When TaCr$_{3}$Si$_{4}$ (R3, #146) is calculated with DFT (PBEsol), the cell length a is 6.566 Å, the cell parameter along the c axis is 8.240 Å, the density is 7.274 g/cm³, the average distance from each atom to its closest neighbor is 2.343 Å, the minimum first-shell distance around Si is 2.299 Å and the distance from Si to its farthest first-shell neighbor is 3.054 Å.
We ran rSCAN on a two-dimensional crystal of SnO and found that its VBM depth below vacuum is 5.83 eV.
We ran SevenNet-0 (machine-learned potential) on BaSrPb$_{2}$O$_{6}$ (Cmmm, #65) (remark: without LO-TO splitting) and found that its highest phonon wavenumber at q = 0 (without LO–TO splitting) is 550 1/cm.
When MgZn$_{5}$Se$_{3}$Te$_{3}$ (P3m1, #156) (applied [11-20]–[0001] shear of +3.38%) is calculated with LAK (remark: doubtful: the differences between the cells may be largely numerical noise or rounding), the direction-averaged hole mass m$_{h}$ (harmonic mean) is 0.323 m_e.
When Na$_{2}$TaNbO$_{6}$ (P4/mmm, #123) (uniaxial [100] strain of -3%) is calculated with DFT (PBEsol), the calculated bandgap is 1.68 eV.
When WTaAl$_{10}$ (P312, #149) is calculated with EAM (force field) (remark: without LO-TO splitting), the highest phonon wavenumber at q = 0 (without LO–TO splitting) is 285 1/cm.
We ran PET-OMAD-S (machine-learned potential) on AgCuSn (I4/mmm, #139) and found that its frequency of the lowest Γ-point optical mode (negative values denote imaginary frequencies) is 59.71 1/cm.
When Hf$_{3}$MoN$_{2}$ (Cc, #9) (cell parameters taken from Hf$_{3}$ZrN$_{2}$) is calculated with r2SCAN+D3(BJ)-ATM, the DOS near E$_{F}$ (about ±0.4 eV) is 0.467 states/eV per atom.